TiSiO4 (space group Cmmm), neutral Ti vacancy, 24-atom cell by PBE (remark: doubtful: the moment doesn't fit the electron count, so bands are partly filled on this k-mesh) => total spin magnetic moment of the cell 3.09 Bohr magnetons, highest spin magnetic moment among all atomic sites 0.420 Bohr magnetons
Ga3InSSe3 (space group P3m1, no. 156), neutral Ga vacancy (next to 1 Ga and 3 Se), 32-atom host supercell by PBE+D3(BJ) (remark: doubtful) => total spin magnetic moment of the cell 0.333 Bohr magnetons, highest spin magnetic moment among all atomic sites 0.059 Bohr magnetons